Simulation summary

Compound	Space group	Case	Functional	Remark	Result
cation-codoped polar orthorhombic Hf0.5Zr0.5O2 containing La (6.25% of cation sites) and Ta (6.25% of cation sites)	-	(001) film at +2% biaxial strain, one quasi-random Hf14Zr14La2Ta2O64 cell, uniform polarization reversal with the polar and spacer layers swapping roles	r²SCAN+rVV10	-	mean anion–cation relative displacement 0.500 Å; effective anion charge averaged over the switching path -1.88 e
a-InZnO (In:Zn = 1:5)	-	Zn atom (bonded to 4 O; 2.77 Å from the defect) at an O vacancy holding two H (charge +2; as one H on metal and a hydroxyl; the missing O was bonded to 4 Zn; nearest metals Zn at 1.9 Å, Zn at 2.0 Å, Zn at 2.2 Å, Zn at 2.4 Å and Zn at 2.7 Å)	r2SCAN meta-GGA	not checked against measurements; a learned potential made the glass; without the cell's charged background, about 0.2 eV higher per unit of positive charge; with the core hole its sign may differ	initial-state Zn 1s binding energy relative to the average for zinc in the defect-free film 0.05 eV; initial-state Zn 1s core-level shift (CLS) from the same atom's binding energy in the pristine structure 0.00 eV
Pt2Al3	P-3m1	free-standing [10-10] nanowire (d = 0.65 nm), 15 atoms per repeat, as Al9Pt6, 300 K, current along the wire	r2SCAN meta-GGA	not checked against measurements; partly reconstructed from the ideal cut; very sensitive to the Fermi level	G_ball (ΔE_F = -0.2 eV) 2.89 G₀; G_ball (ΔE_F = -0.1 eV) 3.31 G₀; G_ball (ΔE_F = +0.1 eV) 1.56 G₀; G_ball (ΔE_F = +0.2 eV) 0.578 G₀
amorphous indium gallium zinc oxide with an atomic ratio of In:Ga:Zn = 1:4:1	-	O atom (bonded to 1 In and 2 Ga; 2.97 Å from the defect) at an O vacancy holding two H (charge +2; as one H on metal and a hydroxyl; the missing O was bonded to 2 Ga and 1 Zn; nearest metals Ga at 1.9 Å, Ga at 2.2 Å, Zn at 2.6 Å, Ga at 3.0 Å and Ga at 3.6 Å)	r2SCAN meta-GGA	not checked against measurements; a learned potential made the glass; without the cell's charged background, about 0.2 eV higher per unit of positive charge; with the core hole its sign may differ	initial-state O 1s binding energy relative to the average for oxygen in the defect-free film 0.42 eV; initial-state O 1s core-level shift (CLS) from the same atom's binding energy in the pristine structure 0.16 eV
monoclinic HfO2	P21/c	Ca on Hf's site next to S on O's site, charge -1, spin 1/2, on the O site with 3 Hf at a mean 2.08 Å, about C1 symmetry, nucleus: O with 3 Hf at 2.08 to 2.15 Å, 2.57 Å from the atom with the most spin	HSE06 hybrid DFT	this charge is never the stable one; the sign means little, as η is near 1	¹⁷O quadrupole coupling constant -1.40 MHz; asymmetry of the EFG tensor 0.93
amorphous indium gallium zinc oxide with an atomic ratio of In:Ga:Zn = 1:3:2	-	O atom (bonded to 2 Ga and 1 Zn; 2.71 Å from the defect) at interstitial H (charge -1; as H on metal; nearest metals Ga at 1.8 Å, In at 1.9 Å, Ga at 3.1 Å, Ga at 3.3 Å and Ga at 3.3 Å)	HSE06 on r²SCAN geometries	such values missed their lab check; a learned potential made the glass; usually not the lowest form at this charge; includes a lasting rearrangement of the glass; the sign means little, as η is near 1	¹⁷O QCC (C_Q) -4.05 MHz
zinc-blende InP	F-43m	Si on In's site next to a vacancy of P, charge +1, spin 1/2, about Cs symmetry, nucleus: Si with 3 P at 2.28 Å, part of the defect and with the most spin	PBEsol on HSE06 geometries	the isotropic part lacks core polarization	Fermi-contact hyperfine coupling a for silicon-29 -436 MHz; anisotropic ²⁹Si hyperfine constant b (A∥ = a + 2b) -42.9 MHz
MgZnO2 (Pmc21) with Si on 6.25% of the Zn sites (1.3×10²¹ cm⁻³)	-	ordered alloy, periodic array of neutral dopants, at the undoped r2SCAN lattice, no spin-orbit coupling	r2SCAN meta-GGA	not checked against measurements	rms electron–defect scattering matrix element of the dopant multiplied by supercell volume Ω, for q = 0.74 Å⁻¹ at 1.26 eV from the conduction band edge 34 eV Å³
surface reaction SiH4* → SiH3* + H* over CoSi(100) (Co/Si termination) at a Me-amd coverage of 3.2 per nm²	-	1.56 nm² cell, Me-amd: N,N'-dimethylacetamidinate	rev-vdW-DF2	not checked against measurements; it may split as it lands; the layer rearranges into a lower form than its reference; the layer has a lower arrangement that the search missed	reaction energy at infinite separation of the adsorbed species -0.27 eV
MoBr4* → MoBr3* + Br* on Si-terminated tetragonal MoSi2(112) with 6.5 Br/nm² preadsorbed	-	1.24 nm² cell	harmonic transition-state theory on rev-vdW-DF2	this method missed its lab check on clean surfaces' barriers; the surface itself rearranges; the layer has a lower arrangement that the search missed; the saddle has no imaginary mode on a rigid slab; the layer rearranges into a higher form than its reference, and a lower one may exist; getting through the layer probably has a higher barrier; may be too fast, as any rise to the separated fragments isn't counted	log10(k_f/s⁻¹) at 200 °C -5.2; log10(k_f/s⁻¹) at 300 °C -2.5; log10(k_f/s⁻¹) at 400 °C -0.6
one Si atom on free-standing h-BN monolayer with a V_2 divacancy	-	-	rev-vdW-DF2 on r²SCAN+rVV10 geometries	r2SCAN+rVV10 missed the one such barrier measured; only between two bound sites, not for getting free; leaving the opening costs more; partly strain, at r2SCAN+rVV10's lattice constant	penetration barrier relative to the lowest-energy binding site 0.66 eV
α-quartz SiO2	P3221	Na_i–C_Si center, in its lowest form at each charge	HSE06 hybrid DFT	the pair may not be bound; the supercell may bias an open shell's anisotropy; not checked against measurements	Fermi level above E_V at which the stable charge state changes between +2 and +1, for a hydrostatic volume change of -1.5% 0.225 eV; Fermi level above E_V at which the stable charge state changes between +2 and +1, for a hydrostatic volume change of +1.5% 0.373 eV; CTL (+2/+1) referenced to the valence band edge, +2% in-plane biaxial strain on (001) 0.456 eV; (+2/+1) charge transition level above the VBM at -1% strain under uniaxial stress along [100], most favorable defect orientation 0.295 eV; (+2/+1) charge transition level above the VBM at +1% strain under uniaxial stress along [100], most favorable defect orientation 0.351 eV
a-InGaO (In:Ga = 2:1)	-	O atom (neighbours Ga at 1.98 Å (which has 6 O), In at 2.10 Å (6 O), In at 2.14 Å (6 O)), defect-free, quenched sample 2, 1 eV broadening, energy scale calibrated to ZnO's measured peak	r²SCAN with half a core hole	such values missed their lab check; a learned potential made the glass	O K-edge XANES onset energy at σ = 0.25 Mb 530.96 eV; normalized first moment of the O K-edge XAS spectrum over 528–548 eV 538.60 eV; E_peak (O K-edge XAS, peak 1 of 4) 533.4 eV; hν at the 2nd of 4 O K-edge absorption maxima 537.3 eV; position of the 3rd of 4 oxygen K-edge X-ray absorption peaks 539.8 eV; position of the 4th of 4 absorption peaks at the O K edge 545.7 eV
a shorted capacitor of tetragonal (P42/nmc) ZrO2 (100) between Ru(0001) electrodes	-	8 cation planes thick, clamped to the polar phase's lattice, pseudocubic indices, fourfold axis in the plane along the polar phase's long axis, hcp Ru strained to fit the film, abrupt single-domain model	r²SCAN+rVV10	not checked against measurements; the electrode is strained by up to 5.5%; the film's middle turned polar	zero-field OOP polarization of the mid-film geometry (ref. cubic fluorite) 3.6 μC cm⁻²; electric displacement D at the film center 4.3 μC cm⁻²; mid-film ε_⊥ (vs. bulk clamped to the film's in-plane lattice) -0.1 %
MgZn3Se4	P-43m	P on Mg's site, an ordered alloy	HSE06 hybrid DFT	-	nearest-neighbour P–Se distance, charge state 0 2.48 Å; phosphorus displacement from the lattice site in the 0 charge state 0.62 Å; nearest-neighbour P–Zn distance, charge state -1 2.39 Å; phosphorus displacement from the lattice site in the -1 charge state 0.81 Å
monoclinic (P21/c) Hf0.25Zr0.75O2 with Sr on 6.25% of the cation sites and compensating vacancies on 3.12% of the O sites	-	stress-free, one quasi-random Zr23Hf7Sr2O62 cell	HSE06 hybrid DFT	not checked against measurements	shortest lattice parameter of the pseudocubic cell 5.152 Å; intermediate axis length of the pseudocubic unit cell 5.235 Å; longest edge of the pseudocubic cell 5.330 Å
amorphous In-Ga oxide (In:Ga = 3:1)	-	Ga atom (bonded to 4 O; 3.64 Å from the defect) at an O vacancy (charge +2; the missing O was bonded to 3 In and 1 Ga; nearest metals In at 1.9 Å, In at 2.2 Å, Ga at 2.4 Å, In at 2.6 Å and In at 3.3 Å)	LAK on r²SCAN geometries	such values missed their lab check; a learned potential made the glass	C_Q(⁷¹Ga) 26.3 MHz
formation of [TaOF2(OH)2(H2O)]⁻ and H2O from [TaF(OH)5]⁻ and HF in aqueous media	-	-	ωB97M-V/SMD//B3LYP-D4 with no outer waters	not checked against measurements, and ωB97M-V/SMD's mean absolute error on binding constants is 9.3 log units	log K at 25 °C 10.5; Δ_rG° at 25 °C -60.0 kJ/mol
the reaction RuCp2* → Ru(cyclo[CCHCHCHCH])(Cp)* + H* on Ru(10-15) precovered with 1.8 (Cp) per nm²	-	1.69 nm² cell	harmonic transition-state theory on optB88-vdW//rev-vdW-DF2	the same calculation in rev-vdW-DF2 missed its lab check on clean surfaces' barriers; an adsorbate's ring lies on the surface, and has nearly left its metal; may be too fast, as any rise to the separated fragments isn't counted	log10(k_f/s⁻¹) at 200 °C 10.0; log10(k_f/s⁻¹) at 300 °C 10.6; log10(k_f/s⁻¹) at 400 °C 11.0
H-saturated Si(100)-2×1 (two H per dimer, one on each Si)	-	band of the umbrella of CH3 bonded to N (3 modes per cell) at the reacting site after the step Si-H* + Hf(NEtMe)4 → Si-Hf(NEtMe)3* + HNEtMe, 1.2 nm² cell	DFT (PBEsol)	not checked against measurements; the product may have lower forms	infrared band strength per cell for out-of-plane polarisation 3.1 km/mol
low-density a-InGaZnO4 model with ρ = 5.24 g·cm⁻³	-	Ga atom (neighbours O at 1.82, 1.90, 1.91 and 2.31 Å; H at 1.64 Å; nearest metal In at 3.02 Å; 1.64 Å from the defect) at an O vacancy holding two H (charge 0; as two H on metals; the missing O was bonded to 1 In, 1 Ga and 1 Zn; nearest metals Ga at 1.7 Å, Zn at 2.0 Å, In at 2.6 Å, Zn at 3.0 Å and In at 3.6 Å)	HSE06 ΔSCF on r²SCAN geometries	not checked against measurements; a learned potential made the glass; includes a lasting rearrangement of the glass	Ga 2p binding energy relative to the average for gallium in the defect-free film 0.26 eV
gaseous BMe2(CH2SiMe3)	-	name: dimethyl(trimethylsilylmethyl)borane	G0W0@ωB97X-D3(BJ)//ωB97X-D3(BJ)	not checked against measurements	binding energy of occupied level 12 counted down from the HOMO, degenerate levels counted once 21.6 eV; binding energy of occupied level 13 counted down from the HOMO, degenerate levels counted once 22.0 eV; binding energy of occupied level 14 counted down from the HOMO, degenerate levels counted once 22.8 eV; binding energy of occupied level 15 counted down from the HOMO, degenerate levels counted once 23.2 eV
bare (-111) surface of monoclinic ZrO2	-	surface O atom (bonded to 3 Zr, and to Hf of the adsorbate; 0.5 Å below the adsorbate-free surface's top heavy atom) beside the adsorbed product of the step Hf(NMe2)3* → Hf(NMe2)2* + NMe2* (earlier: Hf(NMe2)4 dissociates at its bond to NMe2), coverage 0.75 per nm²	PBEsol ΔSCF on r²SCAN+rVV10 geometries	its lab check passed, but had no case like this; the product may have lower forms	O 1s binding energy (referenced to the vacuum level of the adsorbate-free surface, calibrated to one measured line) 536.15 eV; O 1s binding energy shift relative to the substrate peak 0.81 eV
pristine β-Ga2O3(010)	-	surface Ga atom (bonded to 3 O, and to O of the adsorbate; 0.1 Å below the adsorbate-free surface's top heavy atom) beside intact adsorbed iPrOH, coverage 0.73 per nm²	HSE06 ΔSCF on r²SCAN+rVV10 geometries	its lab check passed, but had no case like this; the surface is metastable, as it has a lower form; its calibration, in a metal, may not carry over	Ga 2p3/2 binding energy (referenced to the vacuum level of the adsorbate-free surface, calibrated to one measured line) 1123.03 eV